Formula  Symmetry  Case  Functional  Remark  Result  experimental value
cubic double perovskite Ba2HoTaO6(110) surface  -  thickness t = 5.9 Å  MS1  -  largest spin moment on one atom 3.898 μB  -
L12-ordered CoPt3(111) surface  -  thickness t = 6.6 Å  SCAN+rVV10  doubtful: it includes the strain energy of another functional's geometry  surface energy 1.80 J/m²  -
Cd3S2Te  Cm  Se atom occupying a S lattice site (site 4 of 4), 1/12 substitution  HSE06  -  theoretical widest gap near the Fermi level 1.467 eV; theoretical gap between filled and empty levels 1.467 eV  -
Rh2NiInC  P4/mmm  neutral vacancy on the Ni sublattice, 30 atoms/cell  r2SCAN  -  mean outward shift of the defect site's first shell of neighbours 0.080 Å  -
InCdBr3  Pnma  (010) surface, 8.1 Å film  HISS  -  theoretical band gap 4.10 eV  -
Fe2PtPdNi2  P4/mmm  -  HISS  -  density of states within about 0.2 eV of the Fermi level 0.317 states/eV per atom; spin polarisation near the Fermi level -34.95 %  -
ordered ZrW0.5Mo0.5C2  P2/m  -  rMS-RPBEl  -  density of states within about 0.4 eV of the Fermi level 0.301 states/eV per atom  -
Ag5F6  C2/m  -  LDA  -  density of states within about 0.4 eV of the Fermi level 0.486 states/eV per atom  -
ScZrZn2  Fm-3m  neutral Zr on the Sc site, 32-atom cell, μi = μi(pure element)  TM  doubtful: it includes the strain energy of another functional's geometry  defect formation energy 0.01 eV  -
MgGeN2(110) surface  I-42d  thickness t = 6.6 Å  HSE06  -  surface energy 1.90 J/m²  -
CrIr3  P63/mmc  -  LDA  -  net moment 0.10 μB per atom  -
AuNiSb(110) surface  F-43m  thickness t = 4.2 Å  HISS+SOC  -  work function 4.81 eV  -
BaMg2LaCo  P4/mmm  -  PBEsol  -  density of states within about 0.4 eV of the Fermi level 0.773 states/eV per atom  -
Mg3Ni5O8  R-3m  Pt substituting for Ni (site 1 of 3), 1 in 10  r2SCAN  not the ground state  substitution energy 3.61 eV  -
PtTiNb2S8  P3m1  neutral Pt on the S site (site 2 of 8), 36 atoms/cell  rVV10  -  density of states within about 0.4 eV of the Fermi level 0.431 states/eV per atom  -
tetragonal Ru2Si3  -  -  r2SCAN  -  mean electron mass 1.37 electron masses  Ru2Si3 (orthorhombic, Pbcn): electron mass = 3.9 m_e (Hall mobility and Seebeck)
Zr6SnBi2  P-62m  -  PBEsol  -  elastic constant C33 149.9 GPa; elastic constant C44 50.80 GPa; Poisson's ratio (Hill average) 0.327; longitudinal speed of sound in a polycrystal 4.419 km/s; transverse speed of sound in a polycrystal 2.242 km/s; elastic Debye temperature 263.1 K  -
Pd4NiAl5  P4/mmm  -  SevenNet-0 (machine-learned potential)  -  volume 14.1 Å³ per atom  -
FeB2  -  (10-10)-oriented slab, thickness t ≈ 10 Å  WC  -  net moment 0.09 μB per atom  -
1T-TiS2  -  2D sheet, thickness of 2 layers  rev-vdW-DF2  -  density of states within about 0.2 eV of the Fermi level 0.169 states/eV per atom  -
ordered LaPd2Sb1.5As0.5  P-4m2  neutral vacancy on the La sublattice, 30-atom cell, μi = μi(pure element)  r2SCAN  -  defect formation energy 4.50 eV  -
CrPd6Zn  Pmmm  Hg substituting for Zn, 1 in 4  HSE06  -  density of states within about 0.4 eV of the Fermi level 0.528 states/eV per atom; spin polarisation near the Fermi level -26.46 %; net spin moment of the cell 2.969 μB; largest spin moment on one atom 3.558 μB  -
Sr2Pd3ZnGa4  P-4m2  -  r2SCAN  -  volume 20.0 Å³ per atom  -
Sr2Zn4In3Ge  C222  Ga atom occupying a Zn lattice site (site 2 of 3), 1/12 substitution  PBEsol  -  density of states within about 0.4 eV of the Fermi level 0.336 states/eV per atom  -
Hf2RuSi2  C2/m  -  PBEsol  without LO-TO splitting  top optical phonon 449 cm⁻¹  -
TiZrTaSe6  R3  sheet, 1 layer  r²SCAN+D3(BJ)  -  mean distance to the nearest neighbour 2.591 Å; height between the outermost atoms 3.152 Å; lattice constant a 6.254 Å  -
CdPSe2S  C2/m  -  TM  doubtful  hole mass (harmonic mean over directions) 0.735 m_e  -
Sc3MnAl3Si2  P-62m  (10-10) surface, 11.4 Å film  PBEsol  not the ground state  surface energy 1.71 J/m²  -
SrNiSi2  R3m  neutral H interstitial, 32 atoms/cell  r²SCAN+SOC  -  density of states within about 0.4 eV of the Fermi level 0.264 states/eV per atom  -
BaCuAs  P2_13  neutral Ba self-interstitial, 24-atom cell, μi = μi(pure element)  HSE06  doubtful: it includes the strain energy of another functional's geometry  defect formation energy 4.34 eV  -
Ti4C3N  Pm-3m  neutral vacancy on the Ti sublattice (next to 6 C), 32 atoms/cell  r2SCAN  -  mean outward shift of the defect site's first shell of neighbours 0.049 Å; largest shift of a host atom 0.049 Å  -
Co3PdNi(11-20) surface  R3m  thickness t = 7.6 Å  PBEsol  -  net moment 1.25 μB per atom  -